Simulation summary

HfCuSiAs (P4/nmm, no. 129); LDA; electronic density of states near the Fermi level (within about 0.2 eV): 0.182 states/eV per atom
PtAgRu₆ (P4/mmm, no. 123), using the PtAgCu₆ cell parameters; r2SCAN; electronic density of states near the Fermi level (within about 0.2 eV): 1.062 states/eV per atom
BaAgCuBi₂ (P4/nmm, no. 129), using the BaAgCuSb₂ cell parameters; HSE12; electronic density of states near the Fermi level (within about 0.2 eV): 0.255 states/eV per atom
BiTiO₃ (R3̄c, no. 167); vdW-DF3-opt2; electronic density of states near the Fermi level (within about 0.2 eV): 0.450 states/eV per atom
La₂Rh₄FeAs₃ (P4̄m2, no. 115); rMGGAC; electronic density of states near the Fermi level (within about 0.2 eV): 0.538 states/eV per atom; spin polarization near the Fermi level: -38.27 %; largest on-site spin moment: 3.139 μ_B
WAu₃ (P6₃/mmc, no. 194); r2SCAN; electronic density of states near the Fermi level (within about 0.2 eV): 0.787 states/eV per atom
Ir₃CuN (Pm3̄m, no. 221); rSCAN; electronic density of states near the Fermi level (within about 0.2 eV): 0.636 states/eV per atom
Rb₂CoF₄ (I4/mmm, no. 139), under uniaxial strain of +2% in the [110] direction, other dimensions fixed; PBEsol; electronic density of states near the Fermi level (within about 0.2 eV): 0.786 states/eV per atom; spin polarization near the Fermi level: -100 %; largest on-site spin moment: 2.673 μ_B; elastic strain energy: 1.140 meV atom⁻¹; stress along the uniaxial loading direction (positive for tension): 1.455 GPa
SrPdPb3 (I4mm), on the lattice of SrPdSn3; r2SCAN (remark: doubtful); electronic density of states near the Fermi level (within about 0.2 eV): 0.300 states/eV per atom
TiTa₂Mo₅ (I4/mmm, no. 139), uniaxial strain ε = +1.6% along [110]; HSE12; electronic density of states near the Fermi level (within about 0.2 eV): 0.555 states/eV per atom
CaPdInGe (R3m); vdW-DF2; electronic density of states near the Fermi level (within about 0.2 eV): 0.486 states/eV per atom; mean Fermi velocity ⟨v_F⟩: 5.729 10⁵ m/s
Fe₄STe₃ (P4mm, no. 99), +4.5% (001) biaxial strain, out-of-plane dimension fixed; LDA; electronic density of states near the Fermi level (within about 0.2 eV): 0.836 states/eV per atom; spin polarization near the Fermi level: 14.71 %; largest on-site spin moment: 2.164 μ_B